DFT results

## Pt$_4$Zn$_3$Al(114) surface (I4/mmm, tetragonal), outermost layer Pt$_4$Zn$_3$Al, subsurface Pt$_4$Zn$_3$Al
r²SCAN results
WF: 5.0 eV

## Y$_x$Sn$_{1-x}$MgCu$_4$ (x = 0.25) (F-43m, cubic), randomly mixed alloy
r²SCAN results
formation enthalpy: -0.1 eV/atom

## La$_3$AgO$_6$ (P2/m, monoclinic), point defect V$_{\mathrm{La}}$, Wyck. 2n, x/a = 0.39, y/b = 0.5, z/c = 0.23
r²SCAN with HSE06 band edges results
remark: further charges may be stable
ZPL (e⁻ capture at q = +1): 1.36 eV
Franck–Condon relaxation energy on electron trapping by the +1 charge state: 0.77 eV
average phonon energy ⟨ħω⟩ for electron trapping at a defect of charge +1: 65 meV
lower bound on the Huang–Rhys factor S for electron capture in charge state +1: 11.8
classical ΔE$_b$ for nonradiative electron capture at charge +1: 0.12 eV
E$_{em}$ (radiative e⁻ capture, initial charge +1): 0.60 eV

## MgZnS$_2$(10-10) surface (P3m1, trigonal), outermost layer MgS, subsurface ZnS, from the bulk band edges
HSE06 results
electron affinity χ: 2.8 eV

## Mg$_5$SeS$_4$ (I4/mmm, tetragonal), point defect Fe$_{\mathrm{Mg}}$, Wyckoff position 2a (0, 0, 0)
HSE06 results
(+1/0) defect level above the top of the valence band: 0.74 eV
(+1/0) defect level below the bottom of the conduction band: 2.77 eV
(0/-1) defect level above the top of the valence band: 3.18 eV
(0/-1) defect level below the bottom of the conduction band: 0.34 eV

## RbNbO3 (P4mm), W on Nb's site
HSE06 results
(+1/0) defect level above the top of the valence band: 3.05 eV
(+1/0) defect level below the bottom of the conduction band: 0.01 eV

## Ga$_2$CrTe$_4$ (P-3m1, trigonal)
r²SCAN+rVV10 results
monolayer thickness between outermost atomic centers: 10.47 Å
strain ε of the layer when freed from the bulk: 0.0 %
interlayer d-spacing of the bulk: 13.87 Å
nearest atom-pair distance across the interlayer gap: 4.13 Å

## Ca$_x$La$_{1-x}$Ni$_2$Ge$_2$ (x = 0.75) (I4/mmm, tetragonal), randomly mixed alloy
r²SCAN results
formation enthalpy: -0.6 eV/atom